DFT results

With r2SCAN, we obtain for the (11$\bar{2}$0) surface of ordered In$_{0.8}$Al$_{0.2}$As$_{0.6}$Sb$_{0.4}$ (R3m) (film 8.7 angstroms in thickness) a surface formation energy of 0.45 J m-2. Calculations on the (11-20) surface of YScPd4Sn2 (R-3m) (4.6 Å film) with LDA (remark: doubtful: it includes the strain energy of another functional's geometry) yield a surface formation energy of 1.38 J m-2. With r2SCAN, we obtain for the (100) surface of ordered Sr$_{0.5}$Ca$_{0.5}$NbO$_{3}$ (I$\bar{4}$2m) (film 5.6 angstroms in thickness) a surface formation energy of 1.33 J m-2. With PET-OMat-S (machine-learned potential), we obtain for the (11$\bar{2}$0) surface of Cu$_{3}$Sn (P6$_{3}$/mmc) (film 11.0 angstroms in thickness) a surface formation energy of 0.96 J m-2. Calculations on the (100) surface of SrTcO$_{3}$ (C2/m) (film 6.1 angstroms in thickness) with HSE06 yield a surface formation energy of 0.45 J m-2. Calculations on the (100) surface of BaMg$_{2}$As$_{2}$ (I4/mmm) (film 12.9 angstroms in thickness) with LDA (remark: doubtful: it includes the strain energy of another functional's geometry) yield a surface formation energy of 1.01 J m-2. With LDA (VWN), we obtain for the (101) surface of TiZn (P4/mmm) (film 4.5 angstroms in thickness) (remark: doubtful: it includes the strain energy of another functional's geometry) a surface formation energy of 2.01 J m-2. With r2SCAN, we obtain for the (001) surface of NaAsS2 (C2/c) (13.7 Å film) a surface formation energy of 0.16 J m-2. With WC, we obtain for the (010) surface of LaCuO3 (Pbcm) (6.3 Å film) (remark: doubtful: it includes the strain energy of another functional's geometry) a surface formation energy of 1.15 J m-2. With SG4, we obtain for the (110) surface of ScZrIrAg (F$\bar{4}$3m) (film 4.7 angstroms in thickness) (remark: doubtful: it includes the strain energy of another functional's geometry) a surface formation energy of 1.42 J m-2. Calculations on the (10$\bar{1}$0) surface of Au$_{5}$Ag (P$\bar{6}$2m) (film 12.9 angstroms in thickness) with PBEsol yield a surface formation energy of 1.23 J m-2. Calculations on the (110) surface of Sc$_{6}$N$_{5}$ (C2/m) (film 4.5 angstroms in thickness) with MACE-MPA-0 (machine-learned potential) yield a surface formation energy of 1.56 J m-2. With r²SCAN+rVV10, we obtain for the (100) surface of V$_{4}$NiGa (Cmmm) (film 5.9 angstroms in thickness) a surface formation energy of 2.80 J m-2. Calculations on the (11$\bar{2}$0) surface of LuCuSi (P6$_{3}$/mmc) (film 8.1 angstroms in thickness) with HSE06 (remark: doubtful: it includes the strain energy of another functional's geometry) yield a surface formation energy of 1.70 J m-2. With PET-OMat-S (machine-learned potential), we obtain for the (110) surface of Sr2MgAu (P4/mmm) (16.1 Å film) a surface formation energy of 0.40 J m-2. With LDA, we obtain for the (101) surface of ordered Sc$_{0.5}$Al$_{0.5}$N (P4/nmm) (film 11.5 angstroms in thickness) (remark: doubtful: it includes the strain energy of another functional's geometry) a surface formation energy of 3.20 J m-2. Calculations on the (100) surface of Ti$_{2}$Ga$_{5}$ (P4/mbm) (film 9.0 angstroms in thickness) with r2SCAN yield a surface formation energy of 1.61 J m-2. Calculations on the (010) surface of ZrNbNiP (P21/m) (7.1 Å film) with TM (remark: doubtful: it includes the strain energy of another functional's geometry) yield a surface formation energy of 2.66 J m-2. Calculations on the (110) surface of Y$_{5}$Cu$_{4}$Ga (P4/mmm) (film 9.7 angstroms in thickness) with r2SCAN yield a surface formation energy of 1.16 J m-2. With r2SCAN, we obtain for the (001) surface of B1 uranium antimonide (film 9.1 angstroms in thickness) a surface formation energy of 0.80 J m-2. With PBEsol, we obtain for the (100) surface of BaMg2O3 (Immm) (8.9 Å film) a surface formation energy of 1.31 J m-2. Calculations on the (010) surface of Pt2NiCuAl6 (Cm) (4.1 Å film) with GAM (remark: doubtful: it includes the strain energy of another functional's geometry) yield a surface formation energy of 1.55 J m-2. Calculations on the (010) surface of Ti$_{2}$Se$_{3}$ (P2$_{1}$/m) (film 5.3 angstroms in thickness) with PET-OMat-S (machine-learned potential) yield a surface formation energy of 0.62 J m-2. Calculations on the (100) surface of YVGe (P4/nmm) (film 3.9 angstroms in thickness) with r2SCAN yield a surface formation energy of 1.68 J m-2.